First-principles data

Ni2In-type strontium fluoride
functional: DFT-r2SCAN
mean Bader charge (Sr): 1.71 e
mean Bader charge (F): -0.86 e

orthorhombic lanthanum rhodium iridium boride (La2RhIr4B4) (space group Fmmm)
functional: DFT-r2SCAN
electrons per atom (filled shells, Ir 5d): 7.8
band centre from the Fermi level (filled shells, Ir 5d): -4.12 eV
electrons per atom (filled shells, B 2p): 2.5
band centre from the Fermi level (filled shells, B 2p): -4.70 eV

tetragonal intermetallic CuAgAu6 (space group P4/mmm)
functional: DFT-r2SCAN
interband ε2 (3 eV): 7.9
interband ε2 (5 eV): 4.4

trigonal ordered W0.75Mo0.25Te0.5SeS0.5 (space group P3m1)
functional: r²SCAN+rVV10
energy above hull: 66 meV/atom
cohesive energy: 4.98 eV/atom
density: 8.41 g/cm³
formation energy with spin-orbit coupling: -0.526 eV/atom

rhombohedral Y8GeAs3Te4 (space group R-3m)
functional: r²SCAN+rVV10
energy of formation: -1.7 eV/atom

orthorhombic intermetallic TiCoNiRh (space group Pmmm)
functional: DFT-r2SCAN
unscreened plasma energy of free electrons: 4.34 eV
least unscreened plasma energy over polarisations: 4.06 eV
lowest plasmon: 10.50 eV
sunlight absorbed by an opaque piece: 38 %
daylight through a 10 nm film: 8 %
width of hyperbolic range: 0.00 eV

tetragonal intermetallic ZrNi2Rh (space group P4/mmm)
functional: DFT-r2SCAN
resistivity times mean free path along worst axis: 15.3 ×10⁻¹⁶ Ω m²
spin polarisation of current: -18 %

cubic calcium cobalt phosphide (CaCoP) (space group P213)
functional: DFT-r2SCAN
plasma frequency: 2.25 eV
rms Fermi velocity: 3.57 ×10⁵ m/s
resistivity times mean free path: 35.0 ×10⁻¹⁶ Ω m²

EuUO4 (space group R-3m)
functional: DFT-r2SCAN
states at Fermi level with spin-orbit coupling: 0.82 per eV per atom

orthorhombic intermetallic PdZn5 (space group Pmmn)
functional: DFT-r2SCAN
interband ε2 (3 eV): 9.4
interband ε2 (5 eV): 5.9

orthorhombic palladium disulfide
functional: HSE06 with spin–orbit coupling
electron mass in the lightest direction: 0.34 m_e
electron mass in the heaviest direction: 1.9 m_e
electron density of states mass: 1.6 m_e
effective density of conduction states at 300 K: 5.1e+19 per cm³
hole mass: 0.69 m_e
hole mass in the lightest direction: 0.31 m_e

tetragonal intermetallic Fe2Rh (space group I4/mmm)
functional: DFT-r2SCAN
nearest neighbours (Fe–Fe): 2.52 Å
nearest neighbours (Fe–Rh): 2.58 Å

IrZn (space group C2/m)
functional: DFT-r2SCAN
field gradient Vzz (Zn): -5.11 ×10²¹ V/m²
field gradient's asymmetry (Zn): 0.23
quadrupole coupling size (Zn): 15.1 MHz
highest NQR line (Zn): 4.48 MHz

tetragonal intermetallic BaMg2Ag2 (space group I4/mmm)
functional: DFT-r2SCAN
mean Bader charge (Ba): 1.23 e
mean Bader charge (Mg): 0.93 e
mean Bader charge (Ag): -1.54 e

tetragonal Cs5In(P2Se6)2 (space group P42/m)
functional: r²SCAN+rVV10
electron mass (in the ab plane): 0.95 m_e
electron mass (along c): 0.72 m_e

orthorhombic intermetallic Nb14RuPt (space group Cmmm)
functional: DFT-r2SCAN
field gradient Vzz (Ru): 13.0 ×10²¹ V/m²
field gradient's asymmetry (Ru): 0.33
quadrupole coupling size (Ru): 145 MHz
highest NQR line (Ru): 42.5 MHz